According to DFT (LDA), MnO (space group I-4m2) (+1.5% biaxial strain in the (001) plane) has a magnetic moment of 0.0 Bohr magnetons per atom.